Computed values

[r2SCAN+rVV10 shifted to the HSE06 gap] MgMnGa4Se8 (C2): static index of refraction (electronic only) = 2.49, high-frequency dielectric constant ε∞ = 6.18, n(589 nm) = 2.65, static electronic birefringence = 0.002, refractive-index anisotropy at 589 nm = 0.005, Abbe number = 11
[DFT-r2SCAN] Sr4Cu3In (Pmm2): real part of the dielectric function at 633 nm = -8.2, imaginary part of the relative permittivity at 633 nm = 8.7
[r2SCAN+rVV10] C4H10O2SSn (Pnma): theoretical Eg = 4.37 eV
[DFT-HSE06] ZnSiF6·6H2O (R-3): theoretical Eg = 7.40 eV
[DFT-r2SCAN] Cu2AgAu (Fm-3m): Cu 3d partial density of states at the Fermi level per eV per Cu atom = 0.094, Ag 4d partial density of states at the Fermi level per eV per Ag atom = 0.049, Au 5d partial density of states at the Fermi level per eV per Au atom = 0.073
[DFT-r2SCAN] MnFeCuGe2 (Pmma): Vzz at the Mn nucleus = 5.80 ×10²¹ V/m², quadrupole asymmetry parameter for manganese = 0.82, absolute value of eQV_zz/h at the manganese nucleus = 46.2 MHz, position of the highest-frequency peak in the manganese NQR spectrum = 12.6 MHz, Vzz at the Fe nucleus = 4.08 ×10²¹ V/m², quadrupole asymmetry parameter for iron = 0.61
[DFT-HSE06] Ag3PO4 (I-42m): theoretical smallest direct band-gap energy Eg,dir = 2.36 eV, bandgap calculated with spin–orbit coupling (SOC) = 1.64 eV
[r2SCAN+rVV10] Rb2YPaSe4 (P2/m): bandgap calculated with spin–orbit coupling (SOC) = 0.00 eV
[DFT-r2SCAN] V2RhC (R-3m): Im ε_inter at ħω = 3 eV = 19, Im ε_inter at ħω = 5 eV = 13
[DFT-r2SCAN] Cr3Si-type Mo3Al: g(EF) = 0.43 per eV per atom
[r2SCAN shifted to the HSE06 gap] AgMg3(CO3)4 (C2): RI at 589 nm (along a) = 0.74, RI (λ = 589 nm, ⊥ ab plane) = 1.54, refractive index along the b axis at 589 nm = 1.69
[r2SCAN+U shifted to the HSE06 gap] brownmillerite Ca2MnFeO5: optical absorption edge at 1 μm⁻¹ (direct transitions only) = 3.12 eV, theoretical optical absorption onset relative to Eg = 0.33 eV, optical absorption edge at 10 μm⁻¹ (direct transitions only) = 4.25 eV, direct absorption coefficient at 589 nm = 0.00 per μm, ideal solar cell efficiency for a 0.5 μm thick absorber with direct absorption only = 3.2 %
[r2SCAN+rVV10] Mg8InBi6 (R-3): mean imaginary part of the interband dielectric function from 800 to 2500 nm = 7.9
[DFT-r2SCAN] YIrAs (I41md): DOS at the Fermi level (SOC included) = 0.44 per eV per atom
[DFT-r2SCAN] marcasite-type osmium diantimonide: bulk-to-shear modulus ratio = 1.41, longitudinal speed of sound = 4.95 km s⁻¹, transverse acoustic velocity = 2.99 km s⁻¹, mean acoustic wave velocity = 3.30 km s⁻¹, Debye temperature = 353 K, minimum lattice contribution to the thermal conductivity = 0.78 W/m-K
[DFT-r2SCAN] Sc3Ni6In2 (Im-3m): Vzz at the Sc nucleus = 0.21 ×10²¹ V/m², quadrupole asymmetry parameter for scandium = 0.00, absolute value of eQV_zz/h at the scandium nucleus = 1.10 MHz, position of the highest-frequency peak in the scandium NQR spectrum = 0.236 MHz, Vzz at the Ni nucleus = -2.29 ×10²¹ V/m², quadrupole asymmetry parameter for nickel = 0.64